Simulation summary

compound & symmetry & theory & remark & result \\
\hline
HfMo intermetallic & Cmmm & DFT-PBEsol & - & lowest q = 0 optical phonon frequency ν$_{opt}$ (minus sign if imaginary) 110.2 1/cm \\
ordered Zr$_{0.25}$Ti$_{0.75}$Si & Pm & DFT-PBE & doubtful: it includes the strain energy of another functional's geometry & formation energy -0.79 eV/atom \\